Calculated properties

Ca2Zn4InGa3 in P-4m2; DFT (r2SCAN); states at the Fermi level 0.33 per eV per atom
tetragonal barium silver indium oxide Ba2AgInO4 in No. 123; GW (G0W0 from r²SCAN); calculated band gap 3.0 eV